Computed values

compound & symmetry & case & method & remark & result & observed \\
\hline
CsCuI3 & P63/mmc, No. 194 & - & PET-OMat-S (machine-learned potential) & without LO-TO splitting & maximum zone-center phonon frequency (no LO-TO splitting) 118 1/cm & - \\
VMoGe2Si2 & F222, No. 22 & - & PET-OMat-S (machine-learned potential) & - & cell volume per atom 14 Å3/atom & - \\
CuInSn2P4 & I-4, No. 82 & [001] axis strained uniaxially by +2.4% & PBE & - & cell volume per atom 25 Å3/atom & - \\
AuGaSSe & - & 2D sheet & rSCAN & doubtful & workfunction 5.6 eV & - \\
ScAlP2 & P3m1, No. 156 & - & rev-vdW-DF2 & - & CBM effective mass 0.77 m_0 & - \\
Sr2TiPbO6 & P4/mmm, No. 123 & - & HSE06 & - & theoretical lowest direct bandgap 2.005 eV & - \\
MoSSe & P-6m2, No. 187 & uniaxial ε_[1-100] = -2.4%, ε⊥ = 0 & GW (G0W0 from PBEsol) & - & theoretical lowest direct bandgap 1.536 eV & - \\
WSSe & - & sheet, +1.5% uniaxial strain along a shortest lattice vector & r2SCAN & doubtful & E_vac − E_VBM 5.3 eV & - \\
InScN2 & P3m1 & - & GW (G0W0 from PBE) & - & theoretical VBM–CBM gap 1.9 eV & - \\
Rb3MnF6 & I4/mmm & - & PBEsol & - & magnetic moment per atom 0.4 Bohr magnetons per atom & - \\
awaruite (Ni3Fe) & - & - & AM05 & - & DOS within ~0.2 eV of EF 0.758 states/eV per atom; average band velocity magnitude at EF 2.858 10⁵ m/s; spin polarisation in the vicinity of the Fermi level -58.70 %; shear modulus (VRH average) 109.3 GPa; Young's modulus (Voigt–Reuss–Hill average) 281.8 GPa; second-order elastic constant C11 312.9 GPa & C11 246 GPa (298 K) \\
Co3Si2 & P-6m2, No. 187 & fixed Ru3Si2 cell & LAK & - & magnetic moment per atom 1.0 Bohr magnetons per atom & - \\
zinc silicon nitride & R3m, No. 160 & - & RPBE & - & ΔHf -0.3 eV/atom & - \\
Hf2SSe2Te & P3m1, No. 156 & - & r2SCAN+D3(BJ) & doubtful & DOS within ~0.2 eV of EF 0.118 states/eV per atom & - \\
lanthanum copper oxysulfide & P4/nmm, No. 129 & uniaxial ε_[110] = +3%, ε⊥ = 0 & PBEsol & - & theoretical lowest direct bandgap 1.549 eV & unstrained LaCuOS (ZrCuSiAs type, P4/nmm): band gap 3.1 eV \\
LuScSi2O7 & C2 & +2.4% biaxial strain in the (100) plane & r2SCAN & - & CBM effective mass 2.41 m_0 & - \\